With PBEsol+DMFT, we obtain for tetragonal Mg1 Ni2 Si2 (space group I4/mmm, #139) a highest long-lived on-site d-electron moment in the paramagnetic (PM) phase of 0.050 μ_B, a largest instantaneous d-shell magnetic moment of 0.954 μ_B and a QP mass enhancement of 1.135. With PBEsol+DMFT, we obtain for tetragonal In1 Ti3 (space group I4/mmm, #139) (-1% [001] uniaxial strain) a highest long-lived on-site d-electron moment in the paramagnetic (PM) phase of 0.234 μ_B, a largest instantaneous d-shell magnetic moment of 1.684 μ_B and a QP mass enhancement of 1.267. With PBEsol+DMFT, we obtain for cubic Mn1 Rh2 Ti1 (space group Fm-3m, #225) a highest long-lived on-site d-electron moment in the paramagnetic (PM) phase of 3.951 μ_B and a largest instantaneous d-shell magnetic moment of 4.049 μ_B. With PBEsol+DMFT, we obtain for hexagonal Sc1 Ti5 (space group P-62m, #189) a highest long-lived on-site d-electron moment in the paramagnetic (PM) phase of 0.165 μ_B, a largest instantaneous d-shell magnetic moment of 1.687 μ_B and a QP mass enhancement of 1.205. With PBEsol+DMFT, we obtain for Z phase (NbCrN) ([100]–[001] shear strain: +1.5%) a highest long-lived on-site d-electron moment in the paramagnetic (PM) phase of 0.129 μ_B, a largest instantaneous d-shell magnetic moment of 1.918 μ_B and a QP mass enhancement of 1.227. Calculations on cubic TiAl3 with PBEsol+DMFT yield a highest long-lived on-site d-electron moment in the paramagnetic (PM) phase of 0.169 μ_B, a largest instantaneous d-shell magnetic moment of 1.656 μ_B and a QP mass enhancement of 1.126. Calculations on CoPb2I6 (space group C2/m) with PBEsol+DMFT yield a highest long-lived on-site d-electron moment in the paramagnetic (PM) phase of 2.959 μ_B and a largest instantaneous d-shell magnetic moment of 2.968 μ_B. With PBEsol+DMFT, we obtain for cubic O1 Ti4 (space group Pm-3m, #221) (same cell size and shape as Zr4O) a highest long-lived on-site d-electron moment in the paramagnetic (PM) phase of 0.455 μ_B, a largest instantaneous d-shell magnetic moment of 1.769 μ_B and a QP mass enhancement of 1.455. With PBEsol+DMFT, we obtain for hexagonal B1 Ru1 (space group P6_3/mmc, #194) a highest long-lived on-site d-electron moment in the paramagnetic (PM) phase of 0.000 μ_B, a largest instantaneous d-shell magnetic moment of 1.505 μ_B and a QP mass enhancement of 1.143. With PBEsol+DMFT, we obtain for cubic Cu3 Ni1 (space group Pm-3m, #221) a highest long-lived on-site d-electron moment in the paramagnetic (PM) phase of 0.147 μ_B, a largest instantaneous d-shell magnetic moment of 0.953 μ_B and a QP mass enhancement of 1.295. Calculations on trigonal Br6 Mo1 (space group P-31m, #162) (pressurized to 4.5 GPa) with PBEsol+DMFT yield a highest long-lived on-site d-electron moment in the paramagnetic (PM) phase of 0.071 μ_B and a largest instantaneous d-shell magnetic moment of 1.779 μ_B. With PBEsol+DMFT, we obtain for half-Heusler LuNiSb (pressurized to 12 GPa) a highest long-lived on-site d-electron moment in the paramagnetic (PM) phase of 0.000 μ_B and a largest instantaneous d-shell magnetic moment of 0.945 μ_B. With PBEsol+DMFT, we obtain for orthorhombic C1 Mn2 (space group Pnnm, #58) a highest long-lived on-site d-electron moment in the paramagnetic (PM) phase of 1.912 μ_B and a largest instantaneous d-shell magnetic moment of 2.640 μ_B. With PBEsol+DMFT, we obtain for tetragonal Al3 Ca1 Fe2 (space group P4/mmm, #123) a highest long-lived on-site d-electron moment in the paramagnetic (PM) phase of 1.143 μ_B, a largest instantaneous d-shell magnetic moment of 1.979 μ_B and a QP mass enhancement of 2.488. Calculations on trigonal Cu1 P2 Pd1 (space group P-3m1, #164) with PBEsol+DMFT yield a highest long-lived on-site d-electron moment in the paramagnetic (PM) phase of 0.021 μ_B, a largest instantaneous d-shell magnetic moment of 0.844 μ_B and a QP mass enhancement of 1.010. Calculations on monoclinic Br4 S4 Ti1 Zr1 (space group C2, #5) with PBEsol+DMFT yield a highest long-lived on-site d-electron moment in the paramagnetic (PM) phase of 0.060 μ_B and a largest instantaneous d-shell magnetic moment of 1.409 μ_B. With PBEsol+DMFT, we obtain for cubic Al1 Mn4 Nb1 (space group F-43m, #216) a highest long-lived on-site d-electron moment in the paramagnetic (PM) phase of 2.176 μ_B and a largest instantaneous d-shell magnetic moment of 2.880 μ_B. Calculations on trigonal Pt1 Te4 Ti1 (space group P-3m1, #164) with PBEsol+DMFT yield a highest long-lived on-site d-electron moment in the paramagnetic (PM) phase of 0.236 μ_B, a largest instantaneous d-shell magnetic moment of 1.565 μ_B and a QP mass enhancement of 1.202. With PBEsol+DMFT, we obtain for tetragonal Co3 Fe2 Pt1 (space group P4mm, #99) a highest long-lived on-site d-electron moment in the paramagnetic (PM) phase of 2.403 μ_B and a largest instantaneous d-shell magnetic moment of 2.700 μ_B. With PBEsol+DMFT, we obtain for tetragonal Ag2 Rh1 Ti1 (space group I4/mmm, #139) (pressurized to 4.5 GPa) a highest long-lived on-site d-electron moment in the paramagnetic (PM) phase of 0.160 μ_B, a largest instantaneous d-shell magnetic moment of 1.617 μ_B and a QP mass enhancement of 1.184. Calculations on Sc3Co2Ni (space group P4/mmm) with PBEsol+DMFT yield a highest long-lived on-site d-electron moment in the paramagnetic (PM) phase of 0.329 μ_B, a largest instantaneous d-shell magnetic moment of 1.444 μ_B and a QP mass enhancement of 1.494. Calculations on monoclinic Co2 Ni1 Pd1 Zr2 (space group C2/m, #12) with PBEsol+DMFT yield a highest long-lived on-site d-electron moment in the paramagnetic (PM) phase of 0.267 μ_B, a largest instantaneous d-shell magnetic moment of 1.493 μ_B and a QP mass enhancement of 1.338. Calculations on tetragonal Al1 Ni2 Sb1 Zr2 (space group I-42d, #122) with PBEsol+DMFT yield a highest long-lived on-site d-electron moment in the paramagnetic (PM) phase of 0.007 μ_B and a largest instantaneous d-shell magnetic moment of 1.008 μ_B. With PBEsol+DMFT, we obtain for rhombohedral C2 Nb1 Sc1 (space group R-3m, #166) a highest long-lived on-site d-electron moment in the paramagnetic (PM) phase of 0.057 μ_B, a largest instantaneous d-shell magnetic moment of 1.627 μ_B and a QP mass enhancement of 1.014. With PBEsol+DMFT, we obtain for tetragonal Ba1 Ni2 P2 (space group I4/mmm, #139) (pressurized to 1.5 GPa) a highest long-lived on-site d-electron moment in the paramagnetic (PM) phase of 0.058 μ_B, a largest instantaneous d-shell magnetic moment of 1.009 μ_B and a QP mass enhancement of 1.180. With PBEsol+DMFT, we obtain for orthorhombic Ge2 La1 Mn1 Pd1 (space group F222, #22) a highest long-lived on-site d-electron moment in the paramagnetic (PM) phase of 3.336 μ_B and a largest instantaneous d-shell magnetic moment of 3.526 μ_B. With PBEsol+DMFT, we obtain for rhombohedral F6 Ni1 Sc1 (space group R-3, #148) (pressurized to 1.5 GPa) a highest long-lived on-site d-electron moment in the paramagnetic (PM) phase of 2.810 μ_B and a largest instantaneous d-shell magnetic moment of 2.840 μ_B. With PBEsol+DMFT, we obtain for tetragonal Co1 Pt8 (space group I4/mmm, #139) (pressurized to 15 GPa) a highest long-lived on-site d-electron moment in the paramagnetic (PM) phase of 1.700 μ_B and a largest instantaneous d-shell magnetic moment of 1.954 μ_B. With PBEsol+DMFT, we obtain for cubic Ir1 Mn1 Nb1 Ru1 (space group F-43m, #216) (ε_biax = +0.5% in the (111) plane) a highest long-lived on-site d-electron moment in the paramagnetic (PM) phase of 3.915 μ_B and a largest instantaneous d-shell magnetic moment of 4.021 μ_B. With PBEsol+DMFT, we obtain for orthorhombic B1 Co1 (space group Pnma, #62) a highest long-lived on-site d-electron moment in the paramagnetic (PM) phase of 0.031 μ_B, a largest instantaneous d-shell magnetic moment of 1.404 μ_B and a QP mass enhancement of 1.287. Calculations on monoclinic B2 Ni1 W1 (space group Pm, #6) with PBEsol+DMFT yield a highest long-lived on-site d-electron moment in the paramagnetic (PM) phase of 0.065 μ_B, a largest instantaneous d-shell magnetic moment of 1.065 μ_B and a QP mass enhancement of 1.110. Calculations on tetragonal Ag1 Pd2 Sn1 (space group P4/mmm, #123) with PBEsol+DMFT yield a highest long-lived on-site d-electron moment in the paramagnetic (PM) phase of 0.016 μ_B, a largest instantaneous d-shell magnetic moment of 0.643 μ_B and a QP mass enhancement of 1.014.